DFT results

1. Hf2Na2Sb2O [I4/mmm, #139]: r²SCAN ΔHf -1.27 eV atom⁻¹
2. titanium lead telluride (Ti6PbTe) [Pm-3, #200], (312) slab: r2SCAN+rVV10 surface energy 1.74 J m⁻²
3. MnRuSn intermetallic [P4/nmm, #129]: r2SCAN, with independent particles extinction coefficient κ of the film at a wavelength of 193 nm 1.89, film refractive index at 193 nm 1.39, layer thickness d (OD = 3, λ = 193 nm) 58 nm
4. Y2PaCo2 intermetallic [C2/c, #15]: GGA-PBEsol crystallographic density Dx 8.58 g/cm^3, electronic density of states at the Fermi level N(EF) 1.01 per eV per atom
5. Bi3PbIn3Ni7Zr6Th [R3, #146]: r²SCAN computed Eg 0.51 eV
6. Hf2MoRe intermetallic [Fm-3m, #225]: r²SCAN ΔHf -0.14 eV atom⁻¹
7. V2SiO5 [Fddd, #70], (001) slab: r²SCAN (remark: may be polar) surface energy 2.21 J m⁻²
8. Ta2N [P-31m], (11-21) surface: r²SCAN work function 4.18 eV
9. ZnCu2SiTe4 [I-42m, #121]: HSE06+D3 ΔHf -0.23 eV atom⁻¹
10. C40 VSi2 [P6422], spin-orbit: if heavy: linear response in r2SCAN electron-phonon coupling strength from r²SCAN with any correction for spin-orbit interaction 0.40
11. calcium tin selenide (CaSnSe2) [R-3m, #166]: r2SCAN+rVV10 crystallographic density Dx 4.91 g/cm^3, energy above the convex hull of competing phases 73 meV atom⁻¹, cohesive energy of the solid 4.11 eV atom⁻¹
12. magnesium tungsten oxide (Mg3WO6) [P21/c, #14]: r2SCAN+U bulk modulus K 153 GPa
13. strontium nickel hydride (SrNiH3) [Cmcm, #63]: r²SCAN volume per atom 11.7 Å³ per atom
14. rhodium iridium arsenide (RhIrAs) [F-43m, #216]: r²SCAN ΔHf -0.29 eV atom⁻¹
15. scandium cobalt boride (ScCoB4) [Cmmm, #65]: r²SCAN energy above the convex hull of competing phases -38 meV atom⁻¹, electronic density of states at the Fermi level N(EF) 0.26 per eV per atom
16. iron fluoride (Fe5F18) [P-31m, #162]: r2SCAN+U maximum local magnetic moment 4.08 μ_B, magnetization 0.06 T, E(lowest non-FM order) − E(FM) -56 meV per magnetic atom
17. GaAsHI [P3m1]: r2SCAN+rVV10 crystallographic density Dx 4.60 g/cm^3, energy above the convex hull of competing phases 53 meV atom⁻¹, cohesive energy of the solid 2.74 eV atom⁻¹
18. LiLuF4 (lutetium lithium fluoride) [P-42c, #112]: r²SCAN volume per atom 11.4 Å³ per atom
19. thulium copper zinc sulfide (TmCuZnS3) [R3m, #160], temperature: 300: r2SCAN+rVV10 c-axis lattice thermal conductivity at 300 K from the Boltzmann transport equation with r2SCAN 5.65 W m-1 K-1
20. Sc3Sb2S [P-3m1], (10-13) surface: r2SCAN+rVV10 work function 3.68 eV
21. Cu5Co4AlO10 [R-3m]: r2SCAN+U computed Eg 1.73 eV
22. neodymium chromium boride (NdCrB4) [Cmmm, #65]: r²SCAN bulk modulus K 191 GPa
23. alpha-cristobalite silicon(IV) oxide, temperature: 600: Boltzmann equation in r2SCAN average phonon broadening relative to mode frequency at 600 K from the BTE with the r2SCAN functional 11.50 %
24. AlInAgLiSe4 [I-4, #82], (110) slab: r2SCAN+rVV10 surface energy 0.56 J m⁻²